{"formula": "Bi2 S2 Te1", "sg": "R3m", "xc": "GW (G₀W₀@r2SCAN)", "calculated energy gap [eV]": 1.22}
{"formula": "Ga1 Ir1 O6 Sr1", "sg": "P312", "case": "(11-20) surface plane, 10.3 Å thick", "xc": "r2SCAN", "remark": "doubtful: the gap is so narrow that the bands may be crossed or inverted", "calculated energy gap [eV]": 0.10}